DFT results

At the PET-OMat-S (machine-learned potential) level, hafnium nitride (Hf₄N₃) (I4/mmm, no. 139) shows a volume of 13.3 Å³/atom.
At the LDA level, the (110) surface of MgCO3 (Pnma) (9.4 Å film) (remark: doubtful: it includes the strain energy of another functional's geometry) shows a surface energy of 1.00 J/m2.
At the PW91 level, a 2D form of ordered Mo₀.₇₅W₀.₂₅PBr (remark: doubtful) shows an electron affinity of 3.21 eV.
According to r²SCAN, cobalt nickel silicide (CoNiSi₄) (C2/m, no. 12) (remark: doubtful: it includes the strain energy of another functional's geometry) has an energy of formation of -0.43 eV/atom.
At the LDA level, barium platinum phosphide (BaPtP) (P2₁3, no. 198) shows a density of states within about 0.4 eV of the Fermi level of 0.395 states/eV per atom.
At the r²SCAN level, the Si_{Al} defect (site 2 of 5) in Co-Ni-Cu-Al compound Co₂NiCu₂Al₅ (P4mm, no. 99) (20% Si) shows a density of states within about 0.4 eV of the Fermi level of 0.267 states/eV per atom, a spin polarisation near the Fermi level of 7.59 %, a net spin moment of the cell of 1.146 μB and a largest spin moment on one atom of 0.780 μB.
At the LDA level, a film with its surfaces parallel to the (001) planes of titanium oxide (TiO₂) (about 9 Å thick, with Se for the outermost O) shows an electron affinity of 5.15 eV.
According to GGA-PBE, wurtzite BN has a calculated band gap of 5.28 eV. In experiments on BN (hexagonal, P63/mmc), the band gap is 5.9 eV.
At the r²SCAN level, ordered NbAs₀.₇₅P₀.₂₅ (010) (Cm, no. 8) (6.8 Å film) shows a density of states within about 0.2 eV of the Fermi level of 0.374 states/eV per atom.
At the GGA-PBEsol level, ordered In₀.₅Ga₀.₅Sb (112̄0) (P3m1, no. 156) (6.7 Å film) shows an electron affinity of 4.45 eV.
According to GGA-PBE, the neutral v_{C} defect (next to 1 Al and 3 V) in aluminum vanadium carbide (AlVC₂) (P3m1, no. 156) (32-atom cell, from the pure elements) has a defect formation energy of 0.05 eV.
According to LDA, a (112̄0)-oriented surface of calcium beryllium arsenide (CaBe₂As₂) (P3̄m1, no. 164) (5.7 Å film) has an electron affinity of 3.70 eV.
At the r²SCAN level, the neutral V_{N} defect in alpha-LiH₂N (I4̄, no. 82) (32-atom cell, from the pure elements) (remark: doubtful: it includes the strain energy of another functional's geometry) shows a defect formation energy of 3.39 eV.
At the GGA-PBE level, a 2D form of 2H-TaS₂ (2 layers) shows a density of states within about 0.2 eV of the Fermi level of 0.740 states/eV per atom.
At the MACE-MPA-0+D3(BJ) (machine-learned potential) level, SO6I2 (C2/c) shows a volume of 16.7 Å³/atom.
At the GGA-PBEsol level, the Hg_{In} defect in indium gallium scandium antimonide (InGaScSb₃) (I4mm, no. 107) (1 in 5) (remark: doubtful: it includes the strain energy of another functional's geometry) shows a substitution energy of 0.31 eV.
At the GGA-PBEsol level, InGa₂Sb₂Bi (112̄0) (P3m1, no. 156) (6.7 Å film) (remark: doubtful) shows a density of states within about 0.2 eV of the Fermi level of 0.091 states/eV per atom.
At the GGA-PBE level, CdSbS₂Cl (001) (Pnma, no. 62) (6.4 Å film) shows a surface energy of 0.26 J/m2.
At the HSE06@PBE level, ordered In₀.₇₅Al₀.₂₅As (010) (Cm, no. 8) (8.4 Å film) shows an electron affinity of 3.65 eV.
At the GGA-PBE level, the (10-10) surface of WN (P63mc) (9.9 Å film) shows a density of states within about 0.4 eV of the Fermi level of 0.589 states/eV per atom.
According to optB88-vdW, wurtzite CdSe (101̄0) (P6₃mc, no. 186) (11.2 Å film) (remark: doubtful: it includes the strain energy of another functional's geometry) has a surface energy of 0.39 J/m2.
At the r²SCAN level, ordered AlP₀.₅As₀.₅ (010) (Cm, no. 8) (6.0 Å film) shows a calculated smallest direct gap of 0.611 eV.
At the GGA-PBEsol level, ordered Ta₀.₅Nb₀.₅N (100) (Imm2, no. 44) (5.8 Å film) shows a surface energy of 3.53 J/m2.
According to GGA-PBE, the neutral In_{P} defect in ordered InP₀.₂₅Sb₀.₇₅ (Pmm2, no. 25) (32-atom cell) has a calculated gap between filled and empty levels of 0.000 eV.
At the GGA-PBEsol level, VW2Ge6 (C2/m) shows a density of 10.73 g/cm³, a mean distance to the nearest neighbour of 2.643 Å, a lattice constant a of 12.37 Å, a lattice constant b of 4.646 Å, a lattice constant c of 4.700 Å and a β of the conventional cell of 101.7 °.
At the GGA-PBE level, the (010) surface of Ni2AlAs (Pmn21) (10.8 Å film) shows a work function of 4.11 eV.
According to GGA-PBEsol, CaCu5-type LaNi₅ has an energy of formation of -0.26 eV/atom. When LaNi5 (P6/mmm) is measured, the formation enthalpy is -161.4 kJ/mol, or -0.2788 eV/atom (298 K, Al solution calorimetry).
According to LDA, a (110)-oriented surface of Ni-Cu-Al compound NiCuAl (I4mm, no. 107) (10.3 Å film) has a work function of 4.91 eV.
At the optB86b-vdW level, a film with its surfaces parallel to the (100) planes of manganese aluminum germanide (MnAlGe) (about 8 Å thick, with Hf for the outermost Mn) shows a work function of 3.70 eV.
According to WC, body-centered cubic K (001) (13.0 Å film) has a density of states within about 0.2 eV of the Fermi level of 0.806 states/eV per atom.
At the GGA-PBE level, ordered Cd₀.₈Hg₀.₂S (100) (I4̄m2, no. 119) (6.3 Å film) shows an electron affinity of 4.34 eV.
According to GGA-PBEsol, PdNiGaAl (P4mm) has a density of states within about 0.2 eV of the Fermi level of 0.367 states/eV per atom, a mean Fermi velocity of 7.981 10⁵ m/s, a shear modulus (Hill average) of 52.94 GPa, a Young's modulus (Hill average) of 144.0 GPa, an elastic constant C11 of 206.8 GPa and an elastic constant C12 of 150.4 GPa.